With DFT (LDA), we obtain for the (100) face of GeSiC2 (Ama2) (slab thickness = 13.2 Å) a density of states within about 0.2 eV of the Fermi energy of 0.245 states/eV per atom. With HSE06+D3(BJ), we obtain for the point defect Y_Ti in TiGeSe6 (P-1) (sublattice concentration 1/4) a calculated largest energy gap near the Fermi level of 0.443 eV and a calculated HOMO-LUMO energy gap ΔE_HL of 0.000 eV. With DFT (LDA), we obtain for a neutral Cu interstitial in TlMnVCl6 (P312) (27-atom cell) a density of states within about 0.4 eV of the Fermi energy of 0.427 states/eV per atom, a near-E_F spin polarization of 99.42 %, a total magnetic moment per cell of 22 Bohr magnetons and a largest local spin magnetic moment μ_spin of 4.466 Bohr magnetons. Calculations on the (100) face of LiAg3Cl4 (I-42m) (slab thickness = 14.5 Å) with DFT-HSE06 yield a mean nearest-neighbour (NN) spacing of 2.410 Å, a film thickness t from the outermost nuclear positions of 14.86 Å and a shortest nearest-neighbor distance of 2.260 Å. Calculations on Pt2Se3Te (C2/m) with rVV10 yield a density of states within about 0.4 eV of the Fermi energy of 0.339 states/eV per atom. Calculations on the (100) face of beta-BiFeO3 (slab thickness = 11.1 Å) with DFT-HSE06 (remark: not the ground state) yield a calculated band-gap energy of 2.15 eV. Calculations on a (100)-oriented slab of Co3PtPd2 (thickness: approx. 11 Å, indexing: ordered cell, substitution: Ni for outermost Pd) with HISS yield a calculated band-gap energy of 0.00 eV. With GAM, we obtain for Al substituting for In in In2Ga4As3Sb3 (P31m) (1 in 6) (remark: doubtful: it includes the strain energy of another functional's geometry) a substitution energy of 0.85 eV. Calculations on the point defect B_C (site 2 of 4) in NaC4N3 (P-1) (x_B = 3.12%) with DFT-PBEsol yield a total magnetic moment per cell of 1 Bohr magnetons and a largest local spin magnetic moment μ_spin of 0.161 Bohr magnetons. Calculations on Sc5Cu4Al (P4/mmm) with DFT-PBEsol yield a lowest zone-center optical phonon frequency (negative if imaginary) of 68.03 cm^-1. With HSEsol, we obtain for the point defect S_Ag^{×} in AgMnTiS4 (Imma) (28 atoms per supercell) a total magnetic moment per cell of 0.911 Bohr magnetons and a largest local spin magnetic moment μ_spin of 3.744 Bohr magnetons. With SevenNet-l3i5 (machine-learned potential), we obtain for the (100) face of RhCo2Ni (I4/mmm) (slab thickness = 7.1 Å) a surface energy of 2.61 J/m2. Calculations on the (110) face of SrMg2Bi2 (C2/m) (slab thickness = 9.0 Å) with PBEsol+D3(BJ) yield an electron affinity of 3.68 eV. Calculations on the point defect Co_Cu (next to 4 Ag, 4 Ni and 4 Sn) in Ni3Ag7Cu2Sn4 (Pm) (sublattice concentration 1/4) with DFT-PBEsol yield a density of states within about 0.4 eV of the Fermi energy of 0.477 states/eV per atom, a near-E_F spin polarization of -7.63 %, a total magnetic moment per cell of 0.676 Bohr magnetons and a largest local spin magnetic moment μ_spin of 0.711 Bohr magnetons. Calculations on Fe7GaAl4 (P-3m1) with DFT-PBEsol yield a ΔH_f of -0.23 eV atom⁻¹. Calculations on the (100) surface of Cu2AlBS4 (I-4) (10.1 Å film) with DFT-r2SCAN yield an ionization energy of 5.78 eV. With PET-OMat-S (machine-learned potential), we obtain for Au3Cu7 (C2/m) (remark: without LO-TO splitting) a highest-frequency Γ mode without LO–TO splitting of 206 cm^-1. With DFT-r2SCAN, we obtain for a neutral Ga-on-Si antisite in BaGa3Si (I4mm) (45-atom cell) a density of states within about 0.4 eV of the Fermi energy of 0.234 states/eV per atom. Calculations on Ba6Se5 (C2/m) with DFT-r2SCAN yield an average nearest-neighbor distance around Se (CN = 6) of 3.318 Å. Calculations on Rh substituting for Co in FeCoAs (P31m) (1 in 9) with EV93 yield a density of states within about 0.4 eV of the Fermi energy of 0.859 states/eV per atom, a near-E_F spin polarization of -49.87 %, a total magnetic moment per cell of 21.65 Bohr magnetons and a largest local spin magnetic moment μ_spin of 2.484 Bohr magnetons. With vdW-DF3-opt2, we obtain for CsCl-type H4NF a polycrystalline longitudinal sound velocity of 6.976 km s⁻¹, a transverse acoustic velocity v_T in polycrystalline form of 3.759 km s⁻¹ and an elastic Debye temperature θ_D of 695.1 K. With WC, we obtain for Ag2BiSbF8 (I4/mmm) a volume per atom of 14.9 Å^3/atom. With MACE-MPA-0 (machine-learned potential), we obtain for AuAlSe2 (C2/m) a volume per atom of 23.5 Å^3/atom. Calculations on the (100) surface of Hg2ZnSTe2 (I-4m2) (4.3 Å film) with DFT-r2SCAN yield a mean nearest-neighbour (NN) spacing of 2.537 Å, a film thickness t from the outermost nuclear positions of 3.295 Å and a shortest nearest-neighbor distance of 2.461 Å. Calculations on alpha-TiCl3 (R-3) with r²SCAN+rVV10 yield a net magnetization of 0.25 μ_B/atom. With HLE17, we obtain for YZrIr (P31m) a density of states within about 0.4 eV of the Fermi energy of 1.001 states/eV per atom. Calculations on the point defect Hf_Ti (next to 6 Ga and 6 Ti) in Ti2Ga (Cmcm) (x_Hf = 12.5%) with DFT-r2SCAN yield an a of 3.081 Å, a b lattice parameter of 14.06 Å, a unit-cell edge length c of 4.576 Å, an avg. dopant–NN distance (12 neighbors) of 2.918 Å and a per-atom volume change ΔV/V_0 of 2.684 %. Calculations on the (11-20) face of CuHfNS (R-3m) (slab thickness = 9.0 Å) with r²SCAN+D3(BJ)-ATM yield an ionization energy of 5.17 eV. With MS-PBEl, we obtain for a (010)-oriented slab of TiIr (film thickness ca. 8 Å, Miller indices {110} in the underlying tetragonal lattice, Pt substitution at the outermost Ir positions) a density of states within about 0.2 eV of the Fermi energy of 1.173 states/eV per atom. Calculations on Ba4Sr3MgSi4 (Pm) with DFT-PBEsol (remark: doubtful: the gap is so narrow that the bands may be crossed or inverted) yield a calculated band-gap energy of 0.03 eV. Calculations on the (110) face of ZrTi2Ru3 (P4/mmm) (slab thickness = 8.8 Å) with DFT-r2SCAN yield a surface energy of 2.50 J/m2. Calculations on the point defect V_Cu^{×} (site 1 of 3) in Cu5S4 (I-42m) (36 atoms per supercell) with DFT-PBEsol yield an average outward displacement of the defect's nearest neighbors of -0.053 Å and a largest atomic shift in the host crystal of 0.096 Å.